Simulation summary

initially bare TiN(100), then modified (added O: 8.4 per nm²), recoil ejection of N from the surface, kick along the outward normal to the N atom, which has 3 N-Ti bonds to the surface and lies 2.26 Å below the highest atom, 0.71 nm² cell at 0 K / r2SCAN meta-GGA / mean length of its N-Ti bonds to the surface before the kick 1.92 angstrom / q_Bader of the kicked N (before the kick) -1.33 e / mean Bader charge on the bonded Ti neighbors before the kick 1.92 e